Simulation summary

r2SCAN run on orthorhombic CoTiSi (Pnma) finished: modulus of rigidity = 106 GPa, Young modulus = 267 GPa
HSE06+D3 run on Ag2InAlSe4 (I-4) finished: V/N = 25 Å3/atom
r2SCAN run on cupromolybdite (Mo₂Cu₃O₉) finished: computed minimum direct band gap = 1.21 eV
r2SCAN run on Mg8ZnN6 (Fmmm) finished: formation energy per atom = -0.7 eV/atom
r2SCAN run on hexagonal Ni₅Lu (P6/mmm) finished: total magnetic moment per atom = 0.3 Bohr magnetons per atom
r2SCAN run on cubic SnPd₂Pa (Fm3̄m), (110) face finished: electron work function = 3.3 eV
r2SCAN run on tetragonal PtK₃H₅ (P4/mbm) finished: V/N = 17 Å3/atom
r2SCAN+rVV10 run on tetragonal MgNdAsO (P4/nmm) finished: formation energy per atom = -2.2 eV/atom